DFT results

Formula  Space group  Theory  Result
LaSbO₄  #15  r2SCAN  rms displacement at 298 K (La, a) 0.066 Å; rms displacement at 298 K (La, b) 0.068 Å; rms displacement at 298 K (La, c) 0.073 Å; rms displacement at 298 K (Sb, a) 0.058 Å; rms displacement at 298 K (Sb, b) 0.063 Å; rms displacement at 298 K (Sb, c) 0.052 Å
CuMgO₂ (copper magnesium oxide)  #67  r2SCAN  rms displacement at 298 K (O, a) 0.073 Å; rms displacement at 298 K (O, b) 0.066 Å; rms displacement at 298 K (O, c) 0.074 Å
Mg₃₀NiFeO₃₂ (magnesium nickel iron oxide)  #123  r2SCAN+U  rms displacement at 298 K (O, c) 0.063 Å; rms displacement at 298 K (O, perpendicular to c) 0.063 Å
PbC₄NH₅S₂  #2  r2SCAN+rVV10  rms displacement at 298 K (S, a) 0.151 Å; rms displacement at 298 K (S, b) 0.140 Å; rms displacement at 298 K (S, c) 0.129 Å